Simulation summary

When the electron-induced loss of a singly charged chlorine cation from gas-phase MoCl4(OH) leaving neutral MoCl3(OH) and 2 free electrons is calculated with PBE0-D3(BJ)//ωB97X-D3(BJ) (remark: not checked against measurements), the 0 K thermochemical limit for the reaction is 15.21 eV.
We ran PBE0-D3(BJ)//ωB97X-D3(BJ) on the reaction CH2FCHF(g) + e⁻ → C2H3F⁺(g) + F(g) + 2e⁻ (parent molecule: 1,2-difluoroethyl radical) (remark: not checked against measurements) and found that its 0 K thermochemical limit for the reaction is 12.14 eV.